{"compound": "beta-tantalum oxynitride", "method": "r2SCAN", "Frohlich mass (hole) [m_e]": 1.9, "Frohlich mass (electron) [m_e]": 0.95}
{"compound": "RhSbSe", "space_group": "P213, No. 198", "method": "r2SCAN", "Frohlich mass (hole) [m_e]": 0.37, "Frohlich mass (electron) [m_e]": 2.6}